Computed values

Formula	Case	Method	Remark	Ionisation energy [eV]
MnCl2	sheet	r²SCAN	not the ground state	6.88
WMoSe4	sheet	GGA-PBE	-	5.22
Sn4Se4TeS3	isolated sheet, same cell size and shape as Zr4Se4TeS3	GGA-PBEsol	-	5.78
germanium(II) sulfide (GeS)	isolated sheet, uniaxially strained in-plane by +2.4%, normal to a shortest lattice vector	GGA-PBEsol	-	4.67
BiSbSeTe2	sheet	HSEsol	-	5.62
HfZrS2Se2	sheet, +2% biaxial strain in its plane	r²SCAN	-	6.33
BiSbTe3	isolated sheet	PBE+D3(BJ)	-	5.13
SnGeRhVSe6	isolated sheet	GGA-PBEsol	doubtful	4.39
In2SeS	sheet, +1.2% biaxial strain in its plane	r²SCAN+D4	doubtful	6.47
BiSb3Te6	isolated sheet	GGA-PBE	-	5.12
InGaSe2	sheet	GGA-PBEsol	doubtful	5.87
MoWTe4	isolated sheet	HSE06@PBE	-	4.92
CrPCl	sheet	GGA-PBEsol	doubtful	6.11
InBi3Te6	isolated sheet	GGA-PBEsol	doubtful	5.44
PtHfS2Se2	isolated sheet	PBE0@PBE	doubtful	6.62
Pb2SSe	isolated sheet, +0.5% equibiaxial in-plane strain	vdW-DF-cx	doubtful	4.43